When 2-atom Cu cluster on the TiN(111) surface terminated with a monolayer of NH substituting for the next N layer (no reaction with the surface) is calculated with RPBE (remark: the same calculation in r2SCAN+rVV10 missed its lab check; an idealized termination), the energy of the heaped or upright form less the flat-lying form is -0.59 eV. When a Zr interstitial (Zr(i)) in monoclinic ZrO2 (P21/c, #14) (charge +3, spin 1/2, about C1 symmetry, nucleus: O with 4 Zr at 2.03 to 2.25 Å, 2.03 Å from the atom with the most spin) is calculated with DD-PBE0 on HSE06 geometries, the isotropic part of the ¹⁷O hyperfine tensor is -1.23 MHz, the axial component of the ¹⁷O hyperfine tensor, (A∥ − A_iso)/2 is -3.92 MHz, the quadrupolar coupling constant χ of oxygen-17 is -2.15 MHz and the net unpaired spin inside the atomic Voronoi polyhedron is 0.029 electrons. We ran DFT-r2SCAN on an unsupported nanowire of diameter 0.47 nm with its axis along [110], made of AlNi (Pm-3m, #221) (wire stoichiometry Al3Ni3, 6 atoms in the 1D unit cell) (remark: magnetic here, unlike the bulk, perhaps spuriously) and found that its average relaxation-induced bond strain with respect to the ideal as-cut geometry is -4.6 % and its maximum internuclear distance across the wire is 3.8 angstrom. When an O atom (bonded to 1 Ga and 3 Zn; 3.32 Å from the defect) at an O vacancy holding one H (charge +1; as H on metal; the missing O was bonded to 3 In and 1 Zn; nearest metals In at 2.1 Å, In at 2.3 Å, In at 2.4 Å, Zn at 2.4 Å and Zn at 3.0 Å) in non-crystalline InGaZnO4 is calculated with DFT-r2SCAN (remark: such values missed their lab check; a learned potential made the glass), the C_Q(¹⁷O) is -2.32 MHz and the quadrupole asymmetry parameter η is 0.63. We ran DFT-r2SCAN on BN (F-43m) (in shear on (111) along [-1-12], other stresses relaxed) and found that its smallest boron–nitrogen separation at maximum stress between atoms that were neighbours at zero strain is 1.47 angstrom and its maximum B–N bond length at peak stress (bonds as defined in the unstrained crystal) is 1.72 angstrom. We ran transition-state theory on ωB97M-V//r2SCAN+rVV10 on the reaction GeH4(g) + Cl* → H* + GeH3Cl(g) (exchange with a surface group; the two bonds swap partners) at a surface Si atom on Cl-covered Si(001)-2×1, strained by +1.5% in its plane (cell cross-section 2.44 nm² parallel to the surface) (remark: not checked against measurements) and found that its log10 r (r in s⁻¹ per free site), from the gas phase at 1 Torr and 400 °C is -8.4, its log10 r (r in s⁻¹ per free site), from the gas phase at 1 Torr and 600 °C is -5.7, its log10 r (r in s⁻¹ per free site), from the gas phase at 1 Torr and 800 °C is -4.0 and its log10 r (r in s⁻¹ per free site), from the gas phase at 1 Torr and 1000 °C is -2.8. We ran LC-ωPBE-D3(BJ)/SMD//B3LYP-D4 with no outer waters on the aqueous conversion of [Pb(NH3)(H2O)5]²⁺ (distorted pentagonal pyramidal, singlet) to [Pb(NH3)(H2O)4]²⁺ (square pyramidal, singlet) (water in the balanced reaction taken as liquid) (remark: not checked against measurements) and found that its standard-state Gibbs free energy change (25 °C) is -7.6 kJ/mol. When one Zr atom on a free-standing graphene monolayer with a divacancy and 4 substitutional N at its rim is calculated with r2SCAN+rVV10 (remark: this method missed its lab check), the maximum binding energy over all sites, relative to the free atom (positive = bound) is 8.84 eV, the transition-state energy relative to the isolated atom, for passage through the sheet is -7.38 eV, the most favorable site energy measured from bulk zirconium is -2.88 eV, the E_f of the penetration transition state (μ_Zr = bulk Zr) is -1.43 eV, the most favorable site energy, adatom on the perfect sheet as reference is -6.98 eV and the ΔETS for passing through the sheet (ref. adatom on pristine sheet) is -5.52 eV. We ran PBEsol ΔSCF on r2SCAN+rVV10 geometries on a Hf atom (in C4H13HfN2; bonded to H and 2 N, and to 2 O of the surface) of the adsorbed product of the step O-Hf(NMe2)3* → O-HfH(NMe2)2* + MeN=CH2 (earlier: Hf(NMe2)4 binds at O-H and loses NMe2 as HNMe2) on surface-hydroxylated m-HfO2(-111) (2.3 OH_t and 2.3 OH_br per nm²) (coverage = 0.76/nm2) (remark: its lab check passed, but had no case like this; its calibration, in a metal, may not carry over; the product may have lower forms; less sure for a transition metal in a compound) and found that its Hf 4f7/2 core-level binding energy (CLBE, from the surface's pre-adsorption vacuum level, aligned to one measured peak) is 20.26 eV. When the gas-phase DEA reaction Mo(O)HCl + e⁻ → MoOCl + H⁻ is calculated with CCSD(T)//ωB97X-D3(BJ) (remark: not checked against measurements; some of this molecule's thresholds have a large triples correction), the thermochemical threshold Eth(0 K) is 2.18 eV. When a single Al adatom on Ru(0001), with a quarter layer of O in hcp hollows (2×2) (unreacted with the surface) is calculated with RPBE (remark: the same calculation in r2SCAN+rVV10 missed its lab check), the adatom binding energy Eb, free-atom reference (positive = bound) is 3.34 eV. When InAs (F-43m) with Te on 6.25% of the As sites (1.1×10²¹ cm⁻³) (periodic array of neutral dopants, at the undoped r2SCAN+rVV10 lattice, no spin-orbit coupling) is calculated with DFT-r2SCAN (remark: not checked against measurements; the sampled k-points may miss some valleys), the Fermi level position with respect to the conduction band edge (EF − Ec) is 1.413 eV. When the gas-phase ligand exchange WOCl4 + Al(C2H5)3 → WO(C2H5)Cl3 + Al(C2H5)2Cl is calculated with ωB97M-V//ωB97X-D3(BJ) (remark: not checked against measurements), the enthalpy of reaction at 298 K is -92.3 kJ/mol, the reaction Gibbs free energy (T = 100 °C, p = 1 bar) is -95.0 kJ/mol, the reaction Gibbs free energy (T = 200 °C, p = 1 bar) is -96.0 kJ/mol, the reaction Gibbs free energy (T = 300 °C, p = 1 bar) is -97.1 kJ/mol and the reaction Gibbs free energy (T = 400 °C, p = 1 bar) is -98.3 kJ/mol. We ran r2SCAN + dilute-defect thermodynamics on Si on the Mo site (Si(Mo)) in Mo5Si3 (I4/mcm, #140) (Mo-16k site) (remark: not checked against measurements) and found that its low-temperature effective formation energy at exact stoichiometry is 2.45 eV. When polar orthorhombic (Pca21) HfO2 with Zr on 50% of the cation sites (fully relaxed Hf16Zr16O64 supercell, one special quasi-random structure) is calculated with DFT-PBEsol (remark: not checked against measurements), the polycrystalline bulk modulus in the Hill approximation is 215 GPa and the polycrystalline shear modulus in the Hill approximation is 109 GPa. We ran ωB97M(2)//PBE0-D3(BJ) on the gas-phase reaction SiH3(NiPr2) + H2O → SiH3(OH) + HNiPr2 (remark: not checked against measurements) and found that its reaction enthalpy at 298 K is -45.1 kJ/mol.